1. gaseous Hf(OH)4, name: tetrahydroxohafnium: binary-encounter-Bethe (BEB) theory on G0W0 levels//ωB97X-D3(BJ) (remark: not checked against measurements) electron-impact ionization rate coefficient (Maxwellian electrons, kT = 2 eV) 2.1e-16 m³/s, electron-impact ionization rate coefficient (Maxwellian electrons, kT = 3 eV) 2e-15 m³/s, electron-impact ionization rate coefficient (Maxwellian electrons, kT = 5 eV) 1.4e-14 m³/s, electron-impact ionization rate coefficient (Maxwellian electrons, kT = 10 eV) 8e-14 m³/s
2. non-crystalline In–Ga–Zn oxide with [In]:[Ga]:[Zn] = 3:2:1, O atom (neighbours Ga at 1.85 Å (which has 4 O), Zn at 1.86 Å (4 O), In at 2.06 Å (5 O); 2.32 Å from the defect) at an O vacancy (charge +2; the missing O was bonded to 1 In, 2 Ga and 1 Zn; nearest metals In at 2.3 Å, Zn at 2.4 Å, Ga at 2.6 Å, Ga at 2.7 Å and Ga at 3.1 Å): r²SCAN ΔSCF (remark: not checked against measurements; a learned potential made the glass; without the cell's charged background, about 0.2 eV higher per unit of positive charge) core-level O 1s binding-energy shift (relative to its element's mean in the defect-free film) 0.74 eV
3. a-In-Zn-O (cation ratio In:Zn = 1:5), O atom (bonded to 4 Zn; 3.16 Å from the defect) at an O vacancy holding one H (charge +1; as H on metal; the missing O was bonded to 4 Zn; nearest metals Zn at 1.9 Å, Zn at 2.0 Å, Zn at 2.1 Å, Zn at 2.1 Å and Zn at 3.5 Å): HSE06 on r²SCAN geometries (remark: such values missed their lab check; a learned potential made the glass) quadrupole coupling C_Q of ¹⁷O -2.20 MHz
4. 4H-SiC (P63mc), Si on C's site next to vanadium (V, which isn't a vacancy) on Si's site, 4H polytype, charge +2, spin 1/2, on the hexagonal site of C and the hexagonal site of Si, about Cs symmetry, nucleus: Si with 4 C at 1.88 to 1.90 Å, 3.59 Å from the atom with the most spin, mean of 2 alike: DFT-HSE06 (remark: rough, as it's sensitive to the k-mesh; the isotropic part lacks core polarization) isotropic ²⁹Si hyperfine coupling a -8.61 MHz, axial ²⁹Si hyperfine coupling b (A∥ = a + 2b) -0.80 MHz
5. solid Fe(C14H15)(C5Me5) (C14H15 has SMILES Cc1c2c(c(C)[c-]3cccc13)CCC2), molecular crystal, space group P-1, 2 formula units per primitive cell: rev-vdW-DF2 (remark: this method missed its lab check on differences between like compounds; melting and decomposition are ignored; this method overstates metal-organics' vapor pressures, on average over tenfold; this functional's sublimation energies depend on the pseudopotentials) log10 of the vapor pressure in Pa (25 °C) -5.8, log10 of the vapor pressure in Pa (125 °C) 0.1, log10 of the vapor pressure in Pa (175 °C) 2.0, log10 of the vapor pressure in Pa (225 °C) 3.5, sublimation temperature at a vapor pressure of 1 Torr 453 K
6. La2O3 (0001) (hexagonal, hydroxylated, 10.0 OH/nm²), reaction O-H* + Ta(NMe2)5 → O-Ta(NMe2)4* + HNMe2 (first ligand exchange), 1.20 nm² surface cell: transition-state theory on HSE06-D3(BJ)//r²SCAN+rVV10 (remark: r2SCAN+rVV10 missed its lab check on barriers) log10 of the rate constant of crossing the barrier in s⁻¹ (from the adsorbed state, 100 °C) 10.7, log10 of the rate constant of crossing the barrier in s⁻¹ (from the adsorbed state, 200 °C) 11.1, log10 of the rate constant of crossing the barrier in s⁻¹ (from the adsorbed state, 300 °C) 11.4, log10 of the rate constant of crossing the barrier in s⁻¹ (from the adsorbed state, 400 °C) 11.6
7. Ga dangling bond with three N back-bonds and added NH2 near the SiO2 interface on the polar faces of GaN, in the GaN, 0.6 Å away from interface 1 with SiO2, gallium face (0001): DFT-HSE06 (remark: one site in one model; the passivant also bonds to other atoms; its depth differs with its charge) net spin moment (charge state +2) 0.00 μB
8. a-InGaZnO4, H atom (neighbours Ga at 1.74 Å (which has 4 O), Zn at 1.79 Å (4 O); nearest O at 2.45 and 2.48 Å) at an O vacancy holding one H (charge 0; as H on metal; the missing O was bonded to 2 In and 1 Zn; nearest metals In at 2.0 Å, In at 2.0 Å, Zn at 2.2 Å, Ga at 2.9 Å and Ga at 3.0 Å): HSE06 on r²SCAN geometries (remark: not checked against measurements; a learned potential made the glass; it may ionize in a larger cell; this form is never the stable one in HSE06) isotropic ¹H hyperfine coupling 68.3 MHz, principal ¹H hyperfine value (smallest in size) 64.6 MHz, principal ¹H hyperfine value (middle in size) 65.0 MHz, principal ¹H hyperfine value (largest in size) 75.4 MHz
9. a-Ga-Zn-O (cation ratio Ga:Zn = 2:1), Ga atom (bonded to 5 O at 1.83 to 2.13 Å), defect-free, melt-quenched sample 6: r²SCAN with semicore states (remark: such values missed their lab check; a learned potential made the glass) quadrupole coupling C_Q of ⁷¹Ga -13.0 MHz
10. hydroxylated (101) face of α-cristobalite SiO2 with 4.9 OH nm⁻² present as single silanols, band of the Si-O stretch of OH bonded to Ru and Si (one mode per cell) at the reacting site after the step O-Ru(EtCp)* + N2H4 → O-Ru(NHNH2)* + EtCpH (earlier: Ru(EtCp)(dmpd) binds at O-H and loses dmpd as Hdmpd; dmpd = 2,4-dimethylpentadienyl), cell area 1.6 nm²: rev-vdW-DF2 (remark: not checked against measurements; the product may have lower forms) infrared intensity (per cell, field normal to the surface) 27 km/mol
11. cubic dysprosium(III) oxide, Ag dopant on a Dy site, at the 8a Wyckoff position with 6 O nearest neighbours, average distance 2.28 Å: DFT-HSE06 (remark: less sure for a partly filled d or f shell; the host's gap may be too narrow) transition level above valence band (+2/+1) 0.65 eV, transition level below conduction band (+2/+1) 4.81 eV, transition level above valence band (+1/0) 1.07 eV, transition level below conduction band (+1/0) 4.39 eV, transition level above valence band (0/-1) 1.81 eV, transition level below conduction band (0/-1) 3.65 eV
12. hydroxylated monoclinic HfO2(001), with 7.6 bridging OH per nm², then modified (added HCl: 5.7 per nm²), recoil ejection of Cl from the surface, kick along the outward normal to the Cl atom, which has no covalent bonds to the surface and is outermost, 1.06 nm² cell at 0 K: r²SCAN+rVV10 on r²SCAN geometries (remark: not checked against measurements; it's an ion on the surface but leaves neutral, so this includes moving an electron) frozen-atom removal energy (to take neutral Cl far away with every atom frozen) 5.63 eV
13. clean rutile SnO2(110) slab, ordered monolayer of the phosphonic acid C11H25O3P (R-PO(OH)2 → RPO3H* + H*, R = undecyl, H* on a surface anion), surface density 4.66 molecules per nm², 2 in each cell: BEEF-vdW on rev-vdW-DF2 geometries (remark: this kind of calculation missed its lab check; sensitive to the slab's thickness; such changes were mostly too negative; not every molecule is bonded to the surface; a proton has passed between the heads, so the equation gives their average form) change in work function on coating (the step in the vacuum level, with no band bending) -1.38 eV
14. a-La2O3/a-HfO2 interface with a nearby oxygen vacancy, site in the amorphous HfO2 film, 4.1 Å off interface 2, CN = 3 (Hf): TASK (remark: one site in one model; the same calculation in HSE06 missed its lab check) effective correlation energy U (charge 0) 0.99 eV, effective correlation energy U (charge -1) -0.14 eV
15. HfO2:(Ga,V) in the polar Pca2₁ phase, on 9.38% and 9.38% of cation sites respectively, 0 GPa, Hf26Ga3V3O64 quasirandom supercell, single configuration: r²SCAN+rVV10 mean static permittivity (at fixed strain) 30.0, static permittivity along the long axis a (at fixed strain) 28.3, static permittivity along b (at fixed strain) 29.1, static permittivity along the polar axis c (at fixed strain) 32.7
16. the reaction AlH(CH3)2* → Al(CH3)2* + H* on Al/Ir-terminated IrAl(110) precovered with 15.6 Ir per nm², 1.02 nm² cell: harmonic transition-state theory on optB88-vdW//rev-vdW-DF2 (remark: the same calculation in rev-vdW-DF2 missed its lab check on clean surfaces' barriers; a bond is so stretched that an adsorbate may be little more than its pieces; a pose with a barely broken bond is lower; an adsorbed state may be short-lived; it may split as it lands) log10 of the forward rate constant in s⁻¹ (200 °C) 8.9, log10 of the forward rate constant in s⁻¹ (300 °C) 9.7, log10 of the forward rate constant in s⁻¹ (400 °C) 10.3
17. a-Ga2O3, Ga atom (bonded to 5 O at 1.85 to 2.06 Å), defect-free, melt-quenched sample 6: LAK on r²SCAN geometries (remark: such values missed their lab check; a learned potential made the glass) quadrupole coupling C_Q of ⁷¹Ga -11.2 MHz
18. gaseous InCl2(hfac)⁺, doublet, cation of: dichloro(hexafluoroacetylacetonato)indium: ωB97X-D3(BJ) In-Cl distance (center to ligand) 2.239 Å, In-O distance (center to ligand) 2.274 Å, Cl-In-Cl angle 152 degrees, smallest Cl-In-O angle 101 degrees, largest Cl-In-O angle 102 degrees, O-In-O angle 78 degrees
19. diffusion of the Si self-interstitial along the coincidence interface of Si-terminated NiSi2(111) with Ti-terminated TiN(111), 7:12 supercell match, relative rotation 10.9°, with the strain (-2.8% and -2.8%) applied to TiN: DFT-PBEsol (remark: the same calculation in r2SCAN missed its lab check; an idealized interface; a path might leave an antisite behind; the defect's lowest form includes an antisite, and might come apart) migration barrier in the easiest direction minus the bulk's 0.76 eV, migration barrier in the easiest direction minus the bulk's, plus the segregation energy -2.30 eV
20. Mo replacing Al at the coincidence-site interface joining the (110) face of NiAl to the (110) face of body-centred cubic Ta, substituting on the most compressed Al site, solute coverage 1 atom/0.70 nm², coincidence of 2:3 surface cells, twist angle 0°, in-plane strain in Ta of 0.1% and 0.1%: DFT-r2SCAN (remark: not checked against measurements; an idealized interface, with no sites tried inside the Ta) segregation energy from a substitutional site in bulk NiAl (negative if bound) -0.09 eV
21. otherwise adsorbate-free Si(001)(2×1), band of the bend of SiH bonded to two Ge and Si (the lower in wavenumber of 2 such; one mode per cell) at the reacting site after the step SiH2* → SiH* + H* (bridging neighbouring atoms of two dimers in one row (Ge and Ge)), cell area 2.4 nm²: DFT-PBEsol (remark: not checked against measurements; the product may have lower forms) infrared intensity (per cell, field normal to the surface) 0.0 km/mol
22. CoSi (P213, No. 198), B20 structure, uniaxial tension along [111]: DFT-r2SCAN distance between the Co-Si neighbours that the load stretches most (at 0% tensile strain) 2.292 Å, distance between the Co-Si neighbours that the load stretches most (at 1% tensile strain) 2.312 Å, distance between the Co-Si neighbours that the load stretches most (at 2.5% tensile strain) 2.342 Å, distance between the Co-Si neighbours that the load stretches most (at 5% tensile strain) 2.395 Å, distance between the Co-Si neighbours that the load stretches most (at 7.5% tensile strain) 2.452 Å, distance between the Co-Si neighbours that the load stretches most (at 10% tensile strain) 2.513 Å
23. a-In-Ga-O (cation ratio In:Ga = 2:1), H atom (of a hydroxyl; nearest O at 0.998 and 1.79 Å; its O has In at 2.12 Å (which has 6 O), In at 2.17 Å (6 O), In at 2.34 Å (6 O)) at interstitial H (charge +1; as a hydroxyl; nearest metals In at 2.4 Å, In at 2.4 Å, In at 2.7 Å, Ga at 2.7 Å and Ga at 2.9 Å): HSE06 on r²SCAN geometries (remark: such values missed their lab check, which had only other elements; a learned potential made the glass) quadrupole coupling C_Q of ²H 0.200 MHz, field-gradient asymmetry η 0.08
24. a bilayer of ZrSSe (S-Zr-Se from the bottom) on PtSe2 in AbC BaC stacking, sites lettered from the bottom, anions in capitals, strained to a common lattice: optB86b-vdW (remark: not checked against measurements) valence band maximum relative to the vacuum above -5.831 eV, conduction band minimum relative to the vacuum above -5.358 eV
25. gas-phase dissociative ionization e⁻ + VCl3(OEt) → VCl3 + OEt⁺ (rearranged) + 2 e⁻: CCSD(T)//ωB97X-D3(BJ) (remark: not checked against measurements; some of this molecule's thresholds have a large triples correction) thermochemical threshold energy at 0 K 9.93 eV
26. beta-Si3N4, substitutional Tc on the Si site (Tc_Si), μ_tot(q = -4) = 3 μB, μ_tot(q = -5) = 2 μB: DD-r²SCAN (remark: one charge is never the lowest (negative U); an unsure charge correction; such values missed their lab check) vertical emission energy if radiative (electron capture at charge -4) 1.04 eV, vertical photoionization energy (electron release from charge -5) 2.29 eV, vertical emission energy if radiative (hole capture at charge -5) 4.66 eV, vertical photoionization energy (hole release from charge -4) 5.92 eV
27. ZrSiO4 (I41/amd), interstitial Cl, in the lowest form on its migration path: DFT-PBEsol (remark: a rival form or path lies close; not checked against measurements) relaxation volume (charge +1, Fermi level at the valence band top) 11.0 Å³, relaxation volume (charge +1, Fermi level at the conduction band bottom) 15.1 Å³
28. amorphous In-Ga oxide (In:Ga = 1:5), Ga atom (bonded to 4 O at 1.80 to 1.86 Å), defect-free, quenched sample 3: LAK on r²SCAN geometries (remark: such values missed their lab check; a learned potential made the glass) quadrupole coupling C_Q of ⁷¹Ga 10.0 MHz
29. wurtzite GaN (P63mc, No. 186), substitutional Pt on the Ga site (Pt_Ga), charge +1, spin 1, about Cs symmetry, nucleus: N with 3 Ga at 1.94 to 1.99 Å and 1 Pt at 2.03 Å, 2.03 Å from the atom with the most spin, mean of 2 alike: DFT-HSE06 (remark: the ground state is unsure) isotropic ¹⁴N hyperfine coupling a 10.5 MHz, axial ¹⁴N hyperfine coupling b (A∥ = a + 2b) 4.61 MHz, quadrupole coupling eQVzz/h of ¹⁴N 2.13 MHz, field-gradient asymmetry η 0.23, net spin on the atom (in its Voronoi cell) 0.248 electrons, net s spin on the atom (in its PAW sphere) 0.010 electrons
30. gas-phase oxygen transfer Mo(EtCp)2 + N2O → MoO(EtCp)2 + N2: ωB97M-V//ωB97X-D3(BJ) (remark: this method missed its lab check on transition metals' reaction enthalpies) reaction enthalpy at 298 K -360.6 kJ/mol, Gibbs energy of reaction at 100 °C and 1 bar -356.0 kJ/mol, Gibbs energy of reaction at 200 °C and 1 bar -354.8 kJ/mol, Gibbs energy of reaction at 300 °C and 1 bar -353.6 kJ/mol, Gibbs energy of reaction at 400 °C and 1 bar -352.4 kJ/mol
31. transition state of the gas-phase protolysis MoCp2Cl2 + CH3OH → Mo(CH3O)Cp2Cl + HCl, on the S = 0 spin surface: ωB97X-D3(BJ) magnitude of the imaginary frequency 177 cm-1, total Hirshfeld charge on the first reactant's atoms 0.07 e
32. PH3 adsorption complex on clean Cu(110), molecular adsorption, coverage 0.93 nm⁻²: RPBE shortest bond from adsorbate P to surface Cu 2.26 Å